Computed values

formula; space group; case; functional; result
gallium nitride; -; pair made of the nitrogen self-interstitial and a boron-on-gallium substitution, charge 0, Cs symmetry; HSE06 at r2SCAN's lattice; "N-N bond distance at the defect site 1.351 Å; defect bond length d_B-N (shortest) 1.500 Å"
rhombohedral LaAlO3; R-3c; N on O's site next to N on O's site, charge +3, C1 symmetry; RPBE at r2SCAN's lattice; N-N bond distance at the defect site 1.199 Å
bixbyite scandia; -; pair made of a nitrogen-on-oxygen substitution and a nitrogen-on-oxygen substitution, charge +1, C2 symmetry; PBEsol at r2SCAN's lattice; N-N bond distance at the defect site 1.358 Å
wurtzite AlN; P63mc; Ga on Al's site next to interstitial N, charge +1, Cs symmetry; RPBE at r2SCAN's lattice; N-N bond distance at the defect site 1.278 Å